Computed values

W in place of one Al atom 2.3 Å below the Al-terminated θ-CuAl2(001) surface was studied in rev-vdW-DF2, where its h_W above the clean-surface top atomic plane equals -2.33 Å, its W off-centering distance equals 0.21 Å, its closest tungsten–aluminum contact distance equals 2.61 Å, its closest tungsten–copper contact distance equals 2.66 Å, its W Bader charge equals -0.93 e and its largest atomic displacement in the host lattice equals 0.31 Å.
Within optB88-vdW//r2SCAN+rVV10, the reaction O-H* + MoCl5 → O-MoCl4* + HCl at a full inhibitor layer of trimethoxy(phenyl)silane (bound by SiPh(OMe)3 + H* → SiC8H11O2* + CH4O; 2.1 per nm²), less one molecule per cell, on amorphous SiO2 with 4.1 OH per 100 Å² of surface (surface cell area 1.45 nm²) (remark: not checked against measurements; one patch of a glass that a learned potential made; the reference layer relaxed to a lower form; the slab has a lower form) is found to have a saddle-point energy relative to the isolated reactants of -0.15 eV, a ΔE‡ (from the adsorbed state) of 1.19 eV, a transition-state energy difference between the inhibited and uninhibited surfaces (inhibited − uninhibited, each at its best site) of 0.47 eV, a reaction energy with the products still adsorbed, referenced to the separated reactants of -0.99 eV and a reaction energy including product desorption, relative to the separated reactants of -0.60 eV.
Within r2SCAN+rVV10, the reaction ethanedithiol → C2H5S2* + H* (by S-H scission; ethanedithiol = 1,2-ethanedithiol) on W (110), bare (surface cell area 1.13 nm²) is found to have a Bader charge on the reacting S atom in the transition state of -0.45 e and a Bader charge on the reacting H atom in the transition state of -0.02 e.
The point defect Mg_Si in beta-Si3N4 (charge -2, atom: Si with 4 N at 1.65 to 1.75 Å, 2.9 Å from the defect) was studied in PBEsol ΔSCF on r2SCAN geometries (remark: such values missed their lab check; the frozen core may make Si's shifts 10 to 20% too large), where its Si 2p core-electron binding energy shift (ΔCEBE) relative to the pristine lattice equals -1.42 eV.
Within rev-vdW-DF2, the reaction Al(CH3)2Cl2* + ScCl2* → Al(CH3)Cl2* + Sc(CH3)Cl2* on Al/Sc-terminated Al3Sc(111) (remark: the saddle is only one stage's, and another may be higher; DFT didn't follow the whole path) is found to have a transition-state Al–C bond length for the bond being broken of 3.61 Å, a C-Sc bond length in the transition state (forming bond) of 2.20 Å, a magnitude of the TS imaginary frequency with the slab atoms held fixed of 76 cm-1, a net Bader charge on the adsorbate in the activated complex of -0.48 e and a zero-point energy correction to the forward activation energy of -0.04 eV.
Within HSE06 on r2SCAN geometries, a Zn atom (bonded to 4 O; 3.60 Å from the defect) at an O vacancy (charge +2; the missing O was bonded to 1 In and 3 Zn; nearest metals Zn at 1.7 Å, In at 2.0 Å, Zn at 2.6 Å, Zn at 3.1 Å and Zn at 3.2 Å) in a-In-Zn-O (cation ratio In:Zn = 1:3) (remark: such values missed their lab check; a learned potential made the glass) is found to have a ⁶⁷Zn quadrupole coupling constant (C_Q) of 30.0 MHz.
Within r2SCAN+rVV10, a polar o-phase (Pca21) ZrO2 (010) film with 6 layers of metal ions and vacuum on both sides (polar axis along c, under -3% biaxial strain, clean surfaces) (remark: the same calculation in HSE06 missed its lab check; the k-mesh can miss a band edge) is found to have an IE from the bulk valence band edge (higher-E_vac face) of 7.99 eV and a bulk-referenced ionization potential on the side with the lower vacuum level of 7.96 eV.
Within transition-state theory on r2SCAN+rVV10, Mo(C6H6)2 adsorbed on Si(100) (2×1) reconstructed surface with every dimer atom capped by one H (1.18 nm² slab cell, gas phase at 10 Pa) (remark: not checked against measurements; a structure isn't fully relaxed) is found to have a log10(equilibrium coverage) of the molecularly adsorbed species at 250 °C, as a fraction of sites and with reactions neglected of -7.5.